Simulation summary

We ran r2SCAN on orthorhombic magnesium orthosilicate (Mg2SiO4) [Cmc2_1] and found that its vibrational free energy (50 K) is 85 meV/atom, its vibrational free energy (100 K) is 85 meV/atom, its vibrational free energy (200 K) is 81 meV/atom, its vibrational free energy (298 K) is 71 meV/atom, its vibrational free energy (600 K) is 9 meV/atom and its vibrational free energy (1000 K) is -127 meV/atom. When cubic cesium hexachloroprotactinate(IV) (Cs2PaCl6) [Fm-3m] is calculated with r2SCAN+rVV10, the rms displacement along one axis at 298 K (Cs) is 0.178 Å, the rms displacement along one axis at 298 K (Pa) is 0.141 Å and the rms displacement along one axis at 298 K (Cl) is 0.186 Å. When holes in Zr3Ni4Bi2Sb2 [I-42m] is calculated with HSE06 + SOC, the Seebeck coefficient at 300 K (doping 1e+18 per cm³) is 530 μV/K, the Seebeck coefficient at 300 K (doping 1e+19 per cm³) is 332 μV/K, the Seebeck coefficient at 300 K (doping 1e+20 per cm³) is 140 μV/K and the Seebeck coefficient at 300 K (doping 1e+21 per cm³) is 42 μV/K. When hexagonal BaZnOTe [P6_3mc] is calculated with r2SCAN+rVV10, the rms displacement along one axis at 298 K (Ba) is 0.100 Å, the rms displacement along one axis at 298 K (Zn) is 0.113 Å, the rms displacement along one axis at 298 K (O) is 0.108 Å and the rms displacement along one axis at 298 K (Te) is 0.099 Å. When W 4f7/2 in rhombohedral Sc6WO12 [R-3] is calculated with HSE06, the binding energy from the valence band top is 32.61 eV. When Na3Ca2TaO6 [Fddd] (at 600 K) is calculated with r2SCAN, the lattice thermal conductivity is 2.3 W/(m K), the isotopically pure lattice thermal conductivity is 2.3 W/(m K), the lattice thermal conductivity in 100 nm grains is 1.9 W/(m K), the lattice thermal diffusivity is 0.74 mm²/s, the isochoric heat capacity is 3.09 MJ/(m³ K) and the heat capacity weighted anharmonic linewidth percent of frequency is 5.2. We ran r2SCAN on Nb2O3 [C2/c] (remark: without LO-TO splitting) and found that its highest zone-center phonon frequency is 610 cm⁻¹. When mobile electrons in triclinic BaCa(O2)2 [P-1] is calculated with r2SCAN + SOC, the Seebeck coefficient at 900 K (doping 1e+18 per cm³) is -643 μV/K, the Seebeck coefficient at 900 K (doping 1e+19 per cm³) is -445 μV/K, the Seebeck coefficient at 900 K (doping 1e+20 per cm³) is -254 μV/K and the Seebeck coefficient at 900 K (doping 1e+21 per cm³) is -99 μV/K. When CsNdP4O12 [P21] is calculated with r2SCAN, the strongest infrared line is 936 cm-1, the strongest infrared line's intensity is 1596 km/mol, the total infrared intensity is 12737 km/mol and the highest polar longitudinal frequency is 1350 cm-1. When α-NaFeO2 [R-3m] (at 600 K) is calculated with r2SCAN+U, the lattice thermal conductivity is 5.3 W/(m K), the isotopically pure lattice thermal conductivity is 5.3 W/(m K), the lattice thermal conductivity in 100 nm grains is 4.4 W/(m K), the lattice thermal diffusivity is 1.4 mm²/s, the isochoric heat capacity is 3.68 MJ/(m³ K) and the heat capacity weighted anharmonic linewidth percent of frequency is 5.7. We ran r2SCAN on trigonal Mg2CdO3 [P-3m1] (remark: without LO-TO splitting) and found that its highest zone-center phonon frequency is 600 cm⁻¹. When orthorhombic AgIn2SbTe2 [Cmc2_1] is calculated with r2SCAN+rVV10, the rms displacement at 298 K (Ag, a) is 0.189 Å, the rms displacement at 298 K (Ag, b) is 0.179 Å, the rms displacement at 298 K (Ag, c) is 0.167 Å, the rms displacement at 298 K (In, a) is 0.146 Å, the rms displacement at 298 K (In, b) is 0.147 Å and the rms displacement at 298 K (In, c) is 0.148 Å.